* RhAl (rhodium aluminide) (space group Pm-3m, #221), Ru atom occupying an Al lattice site (Ru<sub>Al</sub>), rich limits from the elemental reference phases or the onset of spontaneous vacancy formation, neglecting secondary compound phases: optB86b-vdW on r2SCAN geometries (remark: not checked against measurements) solution energy of Ru under Rh-rich conditions, relative to bulk Ru 1.63 eV, solution energy of Ru under Al-rich conditions, relative to bulk Ru 3.36 eV
* loss of one H atom from adsorbed HCOOH to the Mo(110) surface, leaving COOH* and H*, at a N(CH<sub>3</sub>)<sub>2</sub> precoverage of 2.7 per nm², 1.12 nm² of surface per periodic cell: rev-vdW-DF2 (remark: this method missed its lab check on clean surfaces' barriers) forward barrier E<sub>a</sub>,fwd, referenced to the adsorbed reactant 0.31 eV, activation energy of the reverse reaction from the separately adsorbed products 0.99 eV, transition-state destabilization relative to the clean surface, both energies referenced to the gas (positive = less stable) 0.01 eV
* SiI3N(CH3)2 adsorbed on Si-terminated HfSi(210) (axes b < c < a): detailed balance with unit sticking on optB88-vdW//rev-vdW-DF2 (remark: the same calculation in rev-vdW-DF2 missed its lab check on binding energies; an adsorbate has partly split; some starts fell apart, so it may be short-lived) common logarithm of the desorption rate coefficient k<sub>des</sub> in s⁻¹ at 200 °C -9.2, common logarithm of the desorption rate coefficient k<sub>des</sub> in s⁻¹ at 300 °C -4.6, common logarithm of the desorption rate coefficient k<sub>des</sub> in s⁻¹ at 400 °C -1.4
* fluorinated anatase TiO<sub>2</sub>(001) slab, terminal F density 4.7 nm⁻², etch step *TiF + *O + HF(g) + HF(g) → *TiF-F + *O-H + HF(g) (HF splitting its H-F bond over TiF and O, with a second HF as the proton's relay), simulation cell with a 1.28 nm² cross-section parallel to the surface: ωB97M-V//r2SCAN+rVV10 (remark: not checked against measurements) initial-state coadsorption energy E<sub>coads</sub> for both molecules (negative values indicate binding) -1.20 eV, ΔE<sub>r</sub> from isolated reactants to desorbed products -1.00 eV, reaction energy before product desorption, relative to the separated reactants -1.34 eV, ΔE<sub>des</sub> of the gaseous product 0.34 eV
* zinc-blende GaAs (space group F-43m), N on As's site next to O on As's site, charge 0, spin 1/2, about Cs symmetry: r2SCAN on HSE06 geometries (remark: this charge is never the stable one) combined contribution of all arsenic atoms to the net spin magnetisation 0.29 electrons, combined contribution of all gallium atoms to the net spin magnetisation 0.57 electrons, combined contribution of all nitrogen atoms to the net spin magnetisation 0.09 electrons, combined contribution of all oxygen atoms to the net spin magnetisation 0.06 electrons
* Ta2Si (space group I4/mcm), free-standing 0.65 nm diameter [110] nanowire, 18 atoms per repeat, as Ta12Si6: RPBE on rescaled r2SCAN geometries highest atom-resolved magnetic moment 0.22 μ_B, min. on-site moment μ<sub>min</sub> (negative if antiparallel to μ<sub>max</sub>) -0.22 μ_B, signed sum of atomic magnetic moments in the 18-atom cell 0.00 μ_B
* amorphous In-Ga-Zn oxide (In:Ga:Zn = 1:3:2), O atom (bonded to 1 In and 2 Zn; 2.88 Å from the defect) at interstitial H (charge +1; as a hydroxyl; nearest metals Ga at 2.4 Å, Zn at 2.6 Å, Ga at 2.7 Å, Ga at 2.9 Å and Zn at 3.0 Å): r2SCAN (remark: not checked against measurements; a learned potential made the glass; without the cell's charged background, about 0.2 eV higher per unit of positive charge; with the core hole its sign may differ) initial-state contribution to the O 1s binding energy shift from the average over O atoms in the defect-free film -0.47 eV, O 1s binding energy shift in the initial-state approximation, relative to the same atom without the defect 0.24 eV
* the reaction CHOH* → HCO* + H* on Al-terminated D023-ZrAl3(110): RPBE//rev-vdW-DF2 (remark: not checked against measurements) reaction energy relative to isolated adsorbed species, without coadsorbate interactions -0.43 eV
* wurtzite aluminium nitride (space group P6<sub>3</sub>mc, #186), Be atom occupying an Al lattice site (Be<sub>Al</sub>), total magnetic moment 1 μB for q = 0 and 0 μB for q = -1: DD-r2SCAN (remark: from an extrapolated curve; such barriers missed their lab check, and real ones can be far lower) classical activation energy for hole capture at charge -1, from the CC diagram 0.03 eV, hole capture barrier from Marcus theory (initial charge state -1) 0.01 eV
* Ca/W co-doped orthorhombic Pbcn HfO<sub>2</sub> with 3.12% Ca and 3.12% W on the cation sites, no applied stress, one SQS realization with cell contents Hf<sub>30</sub>CaWO<sub>64</sub>: r2SCAN (remark: not checked against measurements) E − E_Pca2_1 10.0 meV per formula unit
* cubic yttrium sesquioxide (space group Ia-3, #206), Ni atom occupying an Y lattice site (Ni<sub>Y</sub>), Y site with 6 O ligands, mean bond length 2.28 Å, net spin moment 2 μB when the charge is -1 and 1 μB when it is -2, metastable geometry at charge -2: HISS (remark: a lower electronic state was found; such values missed their lab check) vertical photoionisation energy for electron release from charge state -2 2.95 eV
* reaction (CH<sub>3</sub>)<sub>3</sub>CNH<sub>2</sub>* → CH<sub>3</sub>C(CH<sub>2</sub>)(CH<sub>3</sub>)NH<sub>2</sub>* + H* on Ir(111) precovered with 1.9 hfac per nm², 1.61 nm² cell, hfac: hexafluoroacetylacetonate: rev-vdW-DF2 (remark: this method missed its lab check on clean surfaces' barriers) forward barrier E<sub>a</sub>,fwd, referenced to the adsorbed reactant 0.59 eV